First-principles data

compound; system; method; remark; result
amorphous-phase InGaZnO4; "In atom (neighbours O at 2.03, 2.10, 2.13, 2.13 and 2.30 Å; nearest metal Ga at 2.89 Å; 2.46 Å from the defect) at interstitial H (charge +1; as a hydroxyl; nearest metals In at 2.5 Å, Ga at 2.5 Å, Zn at 2.5 Å, In at 2.5 Å and In at 3.0 Å)"; r2SCAN; "such values missed their lab check, which had only other elements; a learned potential made the glass"; "quadrupole coupling C_Q of ¹¹⁵In 219 MHz; field-gradient asymmetry η 0.40"
amorphous multicomponent oxide with In, Ga and Zn cations in a mole ratio of 1:2:1; In atom (bonded to 5 O at 2.04 to 2.28 Å), undefected host, quenched structure no. 3; HSE06 on r²SCAN geometries; "such values missed their lab check, which had only other elements; a learned potential made the glass"; quadrupole coupling C_Q of ¹¹⁵In 267 MHz
amorphous multicomponent oxide with In, Ga and Zn cations in a mole ratio of 1:1:2; "In atom (bonded to 6 O; 3.76 Å from the defect) at an O vacancy holding one H (charge +1; as H on metal; the missing O was bonded to 1 In and 3 Zn; nearest metals Zn at 1.8 Å, In at 2.1 Å, Zn at 2.3 Å, Zn at 2.5 Å and Zn at 3.6 Å)"; LAK on r²SCAN geometries; "such values missed their lab check, which had only other elements; a learned potential made the glass"; quadrupole coupling C_Q of ¹¹⁵In -292 MHz
amorphous In2O3; "In atom (bonded to 6 O; 3.75 Å from the defect) at an O vacancy (charge 0; the missing O was bonded to 4 In; nearest metals In at 1.8 Å, In at 2.2 Å, In at 2.9 Å, In at 3.0 Å and In at 3.1 Å)"; HSE06 on r²SCAN geometries; "such values missed their lab check, which had only other elements; a learned potential made the glass; it may ionize in a larger cell; includes a lasting rearrangement of the glass"; quadrupole coupling C_Q of ¹¹⁵In -168 MHz
amorphous multicomponent oxide with In, Ga and Zn cations in a mole ratio of 2:1:1; "In atom (bonded to 6 O; 3.12 Å from the defect) at interstitial H (charge +1; as a hydroxyl; nearest metals Ga at 2.3 Å, Zn at 2.5 Å, In at 2.7 Å, Ga at 2.7 Å and Zn at 2.8 Å)"; r2SCAN; "such values missed their lab check, which had only other elements; a learned potential made the glass"; "quadrupole coupling C_Q of ¹¹⁵In -178 MHz; field-gradient asymmetry η 0.70"
amorphous multicomponent oxide with In, Ga and Zn cations in a mole ratio of 10:1:1; "In atom (bonded to 6 O; 3.39 Å from the defect) at interstitial H (charge +1; as a hydroxyl; nearest metals In at 2.5 Å, In at 2.6 Å, Zn at 2.8 Å, In at 3.1 Å and Ga at 3.3 Å)"; r2SCAN; "such values missed their lab check, which had only other elements; a learned potential made the glass"; "quadrupole coupling C_Q of ¹¹⁵In 183 MHz; field-gradient asymmetry η 0.73"
amorphous indium-gallium oxide (1:2 In:Ga); "In atom (bonded to 6 O; 2.52 Å from the defect) at an O vacancy (charge +2; the missing O was bonded to 4 In; nearest metals In at 2.0 Å, In at 2.2 Å, In at 2.5 Å, Ga at 3.2 Å and In at 3.5 Å)"; HSE06 on r²SCAN geometries; "such values missed their lab check, which had only other elements; a learned potential made the glass; includes a lasting rearrangement of the glass; the sign means little, as η is near 1"; quadrupole coupling C_Q of ¹¹⁵In -299 MHz
amorphous indium-zinc oxide (1:1 In:Zn); "In atom (bonded to 4 O and 1 H; to 5 O without the defect; 2.22 Å from the defect) at an O vacancy holding two H (charge 0; as two H on metals; the missing O was bonded to 4 In; nearest metals In at 2.1 Å, In at 2.2 Å, In at 2.2 Å, In at 2.3 Å and Zn at 3.5 Å)"; HSE06 on r²SCAN geometries; "such values missed their lab check, which had only other elements; a learned potential made the glass"; quadrupole coupling C_Q of ¹¹⁵In -176 MHz
amorphous multicomponent oxide with In, Ga and Zn cations in a mole ratio of 5:1:6; "In atom (bonded to 5 O; 3.72 Å from the defect) at an O vacancy holding two H (charge +2; as one H on metal and a hydroxyl; the missing O was bonded to 1 In and 3 Zn; nearest metals Zn at 1.8 Å, In at 2.0 Å, Zn at 2.4 Å, Zn at 2.4 Å and In at 3.6 Å)"; LAK on r²SCAN geometries; "such values missed their lab check, which had only other elements; a learned potential made the glass; includes a lasting rearrangement of the glass"; quadrupole coupling C_Q of ¹¹⁵In 105 MHz
amorphous multicomponent oxide with In, Ga and Zn cations in a mole ratio of 2:2:1; "In atom (bonded to 6 O; 2.65 Å from the defect) at interstitial H (charge +1; as a hydroxyl; nearest metals Zn at 2.4 Å, In at 2.6 Å, In at 2.7 Å, Zn at 2.8 Å and Ga at 2.9 Å)"; r2SCAN; "such values missed their lab check, which had only other elements; a learned potential made the glass"; "quadrupole coupling C_Q of ¹¹⁵In -244 MHz; field-gradient asymmetry η 0.52"
amorphous In-Zn oxide (In:Zn = 5:1); In atom (bonded to 6 O at 2.09 to 2.37 Å), defect-free, quenched sample 2; r²SCAN with semicore states; "such values missed their lab check, which had only other elements; a learned potential made the glass"; quadrupole coupling C_Q of ¹¹⁵In -237 MHz
amorphous In-Ga-Zn oxide (In:Ga:Zn = 2:1:2); "In atom (bonded to 6 O; 3.87 Å from the defect) at interstitial H (charge -1; as H on metal; nearest metals Zn at 1.6 Å, In at 2.0 Å, Zn at 2.8 Å, Zn at 3.5 Å and Zn at 3.6 Å)"; HSE06 on r²SCAN geometries; "such values missed their lab check, which had only other elements; a learned potential made the glass; usually not the lowest form at this charge"; quadrupole coupling C_Q of ¹¹⁵In -131 MHz
amorphous indium-gallium oxide (3:1 In:Ga); In atom (bonded to 6 O at 2.15 to 2.47 Å), undefected host, quenched structure no. 1; r²SCAN with semicore states; "such values missed their lab check, which had only other elements; a learned potential made the glass"; quadrupole coupling C_Q of ¹¹⁵In 231 MHz
amorphous indium-gallium oxide (1:1 In:Ga); "In atom (bonded to 4 O; 3.46 Å from the defect) at an O vacancy holding one H (charge +1; as H on metal; the missing O was bonded to 3 In; nearest metals In at 2.0 Å, In at 2.1 Å, In at 2.5 Å, Ga at 3.2 Å and In at 3.5 Å)"; LAK on r²SCAN geometries; "such values missed their lab check, which had only other elements; a learned potential made the glass"; quadrupole coupling C_Q of ¹¹⁵In 294 MHz
amorphous In-Ga-Zn oxide (In:Ga:Zn = 1:3:2); "In atom (bonded to 6 O; 3.90 Å from the defect) at an O vacancy holding one H (charge -1; as H on metal; the missing O was bonded to 1 In, 1 Ga and 2 Zn; nearest metals Ga at 1.5 Å, Zn at 1.9 Å, Zn at 2.6 Å, In at 2.7 Å and Ga at 3.6 Å)"; r2SCAN; "such values missed their lab check, which had only other elements; a learned potential made the glass; it may ionize in a larger cell; metals trap two of the electrons, and in HSE06 such forms are almost never as stable as charge +1"; "quadrupole coupling C_Q of ¹¹⁵In 252 MHz; field-gradient asymmetry η 0.77"
amorphous multicomponent oxide with In, Ga and Zn cations in a mole ratio of 1:3:6; "In atom (bonded to 4 O; to 5 O without the defect; 3.06 Å from the defect) at an O vacancy holding two H (charge +2; as one H on metal and a hydroxyl; the missing O was bonded to 1 In, 1 Ga and 2 Zn; nearest metals Ga at 1.9 Å, Zn at 2.0 Å, Zn at 2.2 Å, In at 3.1 Å and Ga at 3.5 Å)"; LAK on r²SCAN geometries; "such values missed their lab check, which had only other elements; a learned potential made the glass; the sign means little, as η is near 1"; quadrupole coupling C_Q of ¹¹⁵In -328 MHz
amorphous multicomponent oxide with In, Ga and Zn cations in a mole ratio of 3:1:1; "In atom (bonded to 5 O; 3.93 Å from the defect) at an O vacancy (charge +2; the missing O was bonded to 3 In; nearest metals In at 2.2 Å, In at 2.2 Å, In at 2.7 Å, In at 3.4 Å and In at 3.6 Å)"; HSE06 on r²SCAN geometries; "such values missed their lab check, which had only other elements; a learned potential made the glass; includes a lasting rearrangement of the glass"; quadrupole coupling C_Q of ¹¹⁵In 303 MHz
amorphous indium-gallium oxide (2:1 In:Ga); "In atom (bonded to 6 O; 2.64 Å from the defect) at interstitial H (charge -1; as a hydroxyl; nearest metals Ga at 2.3 Å, In at 2.6 Å, Ga at 2.7 Å, In at 3.0 Å and Ga at 3.5 Å)"; HSE06 on r²SCAN geometries; "such values missed their lab check, which had only other elements; a learned potential made the glass; it may ionize in a larger cell; metals trap two of the electrons, and in HSE06 such forms are almost never as stable as charge +1; includes a lasting rearrangement of the glass"; quadrupole coupling C_Q of ¹¹⁵In 139 MHz
amorphous multicomponent oxide with In, Ga and Zn cations in a mole ratio of 5:1:3; "In atom (bonded to 6 O; 2.75 Å from the defect) at interstitial H (charge +1; as a hydroxyl; nearest metals Zn at 2.4 Å, In at 2.7 Å, In at 2.9 Å, In at 2.9 Å and In at 2.9 Å)"; HSE06 on r²SCAN geometries; "such values missed their lab check, which had only other elements; a learned potential made the glass; includes a lasting rearrangement of the glass"; quadrupole coupling C_Q of ¹¹⁵In 257 MHz
amorphous In-Ga-Zn oxide (In:Ga:Zn = 2:3:1); "In atom (bonded to 5 O and 1 H; to 5 O without the defect; 2.16 Å from the defect) at interstitial H (charge -1; as H on metal; nearest metals Ga at 1.6 Å, In at 2.2 Å, Ga at 3.0 Å, Zn at 3.0 Å and Ga at 3.3 Å)"; HSE06 on r²SCAN geometries; "such values missed their lab check, which had only other elements; a learned potential made the glass; usually not the lowest form at this charge; includes a lasting rearrangement of the glass"; quadrupole coupling C_Q of ¹¹⁵In 203 MHz
amorphous In-Ga-Zn oxide (In:Ga:Zn = 1:4:1); In atom (bonded to 5 O at 2.03 to 2.52 Å), defect-free, quenched sample 1; r2SCAN; "such values missed their lab check, which had only other elements; a learned potential made the glass"; "quadrupole coupling C_Q of ¹¹⁵In -245 MHz; field-gradient asymmetry η 0.75"
amorphous indium-zinc oxide (2:1 In:Zn); "In atom (bonded to 6 O; 2.59 Å from the defect) at interstitial H (charge -1; as a hydroxyl; nearest metals Zn at 2.5 Å, Zn at 2.6 Å, In at 2.6 Å, In at 2.6 Å and In at 2.8 Å)"; HSE06 on r²SCAN geometries; "such values missed their lab check, which had only other elements; a learned potential made the glass; it may ionize in a larger cell; metals trap two of the electrons, and in HSE06 such forms are almost never as stable as charge +1; includes a lasting rearrangement of the glass"; quadrupole coupling C_Q of ¹¹⁵In -334 MHz